compound	system	functional	remark	result
slab model of the orthorhombic Pca21 ZrO2 (001) surface (free-standing, 6 cation layers)	polar axis c, 1×2 cell, with 2 × (OH⁻ added on the positive face and H⁺ added on the negative face), doped with 1 Be for Zr and 1 O vacancy per 53 Å² cell, dopants in the middle layers	PBEsol on r²SCAN+rVV10 geometries	not checked against measurements; includes a rearrangement of a face	energy of solution per Be ion, wurtzite BeO taken up, monoclinic ZrO2 given off 1.338 eV per Be
free-standing (101) slab of tetragonal (P42/nmc) Hf0.5Zr0.5O2 with 6 cation layers	indexed on a 3.6 × 3.6 × 5.2 Å cell, Hf and Zr in alternate planes, bare, doped with 1 Be for Hf and 1 O vacancy per 45 Å² cell, dopants in the outermost cation layer	r²SCAN+rVV10	not checked against measurements; the doped film is only metastable	energy of solution per Be ion, wurtzite BeO taken up, monoclinic HfO2 given off 1.056 eV per Be; change in vacuum-level discontinuity on dopant incorporation (surface near the dopants minus remote surface) -0.07 eV